Within r2SCAN + Boltzmann transport with a constant relaxation time, La1 Ni2 Sn2 (No. 139) (relaxed using the r2SCAN functional) (remark: this method missed its lab check on Hall coefficients for a constant mean free path) is found to have an ordinary weak-field Hall coefficient at 295 K (negative if electron-like) (field along a) of 2.74 ×10⁻¹⁰ m³/C, an ordinary weak-field Hall coefficient at 295 K (negative if electron-like) (field along c) of -0.908 ×10⁻¹⁰ m³/C and an ordinary weak-field Hall coefficient at 295 K (negative if electron-like) (averaged over directions) of 1.52 ×10⁻¹⁰ m³/C. A vacancy of O in cubic Y2O3 (Ia-3) (charge +1, spin 1/2, about C1 symmetry, nucleus: O with 4 Y at 2.24 to 2.34 Å, 4.54 Å from the atom with the most spin) was studied in DD-PBE0 on HSE06 geometries, where its isotropic ¹⁷O hyperfine coupling a equals -8.20 MHz, its axial ¹⁷O hyperfine coupling b (A∥ = a + 2b) equals -2.26 MHz, its quadrupole coupling eQVzz/h of ¹⁷O equals 0.64 MHz and its net spin on the atom (in its Voronoi cell) equals 0.033 electrons. The reaction Cl* + H* → HCl(g) (recombinative desorption) at the two atoms of one dimer (Ge-Cl and Ge-H) on otherwise clean Ge(001)-2×1 (2.56 nm² cell) was studied in HSE06-D3(BJ)//r2SCAN+rVV10 (remark: r2SCAN+rVV10 missed its lab check on barriers), where its activation barrier equals 1.63 eV, its reverse barrier (from the adsorbed products) equals 0.05 eV and its overall barrier (largest rise from any state to a later one, desorption included) equals 1.90 eV. Within binary-encounter-Bethe (BEB) theory on Hartree-Fock orbitals with an ωB97M-V threshold, gaseous ZrF2(OH) (name: difluoro(hydroxo)zirconium) (remark: not checked against measurements; Hartree-Fock's electronic state may differ from DFT's) is found to have a total electron-impact ionization cross section at 50 eV of 6.36 Å², a total electron-impact ionization cross section at 70 eV of 7.23 Å², a total electron-impact ionization cross section at 100 eV of 7.54 Å², a total electron-impact ionization cross section at 200 eV of 6.66 Å², a total electron-impact ionization cross section at 500 eV of 4.28 Å² and a total electron-impact ionization cross section at 1000 eV of 2.70 Å². Within PBE0-D3(BJ)//ωB97X-D3(BJ), the gas-phase ion-pair formation e⁻ + InH2(SiMe3) → InH2⁻ + SiMe3⁺ + e⁻ (remark: not checked against measurements) is found to have a thermochemical threshold energy at 0 K of 7.50 eV. pseudomorphic ruthenium on niobium (100) (coverage of 1 monolayer) was studied in r2SCAN+rVV10, where its work function equals 4.07 eV, its shortest distance from the first layer to substrate Nb equals 2.61 Å, its Bader charge per atom of the first layer equals -0.94 e, its magnitude of the top layer's Hirshfeld spin moment per atom equals 0.00 μB and its top layer's d-band centre relative to the Fermi level equals -1.11 eV. Within PBEsol at r2SCAN's lattice, Mg on Si's site next to Si on N's site in beta-Si3N4 (P63/m) (charge +3, C1 but nearly Cs symmetry) (remark: may depend on the cell's size and k-points) is found to have a mean distance from Si to 3 N neighbours (for the defect's Si) of 1.713 Å. atomic B adsorbed on Al-terminated γ-TiAl(110) was studied in r2SCAN+rVV10//rev-vdW-DF2 (remark: the same calculation in rev-vdW-DF2 missed its lab check; the slab's lower magnetic state isn't used), where its formation energy (against BH3(g) and H2(g)) equals -0.41 eV.